Calculated properties

formula & space group & system & functional & remark & computed band gap [eV] \\
\hline
PbSn4Se5 & No. 12 & (100) surface plane, slab thickness = 6.1 Å & SG4 & doubtful: the cells may differ in a second way, such as a distortion that only some of them made, so their differences needn't come from the stated change & 0.60 \\
YScN2 & No. 166 & (10-10) surface plane, slab thickness = 6.7 Å & TASK & doubtful: so small a gap may close between the k-points & 0.10 \\